At the r2SCAN ΔSCF on r2SCAN+rVV10 geometries level, an F atom (in F5W; bonded to W, and to Si of the surface) of reacted WF6 (split into F5W (on Ge and Si) and F (on Si)) on (100)-oriented Si₀.₅Ge₀.₅ with a bare surface (tilted dimers, p(2×2) superstructure) (coverage 0.82 × 10¹⁴ cm⁻²) (remark: not checked against measurements; one random arrangement of the alloy; other products may be lower) shows an initial-state part of the F 1s shift (relative to F bonded to W in gaseous WF6) of -0.25 eV.